Calculated properties

1. RbK2TaO8 (I-4): PBEsol density 4.226 g/cm³, mean distance to the nearest neighbour 1.849 Å, lattice constant a 6.899 Å, lattice constant c 7.804 Å, mean distance from K to its 4 nearest neighbours 2.702 Å, mean distance from Rb to its 4 nearest neighbours 2.789 Å